1. Sn(110) on top of ThSe(100), fit 2: r2SCAN+rVV10 work per unit area to separate the interface into two free surfaces 1.21 J/m^2, minimum atom–atom distance between film and substrate 3.19 Å, work function of Sn minus that of ThSe 1.85 eV